{"compound": "Cd2MnTe3", "space_group": "#156", "method": "derived from Berry phases under strain for piezoelectricity (r²SCAN+rVV10, with PBEsol+U's ε∞)", "thin-film sensor figure of merit (FOM) under substrate clamping [GV/m]": 1.2}
{"compound": "Al3CrO6", "space_group": "#146", "method": "derived from Berry phases under strain for piezoelectricity (r²SCAN+U, with HSE06's ε∞)", "thin-film sensor figure of merit (FOM) under substrate clamping [GV/m]": 3.3}